First-principles data

r2SCAN meta-GGA run on CaNiCo2O6 (R-3) finished: clamped-ion permittivity ε∞ computed with the r2SCAN functional = 7.33